Within TPSS, a neutral Si vacancy in OsSi in Pm-3m (32-atom cell) is found to have a density of states within about 0.4 eV of the Fermi level of 0.366 states/eV per atom.
P substituting for Se (site 3 of 5) in Ti3Se5 in P-1 (1 in 20) was studied in HSE06 hybrid DFT, where its density of states within about 0.4 eV of the Fermi level equals 0.362 states/eV per atom.